DFT results

1. MgHfO3 in Cm: SevenNet-l3i5 (machine-learned potential) mean atomic volume 11.0 Å3/atom
2. La-Sn compound LaSn2 in Cmce, No. 64: PBE+D3(BJ) mean atomic volume 29.4 Å3/atom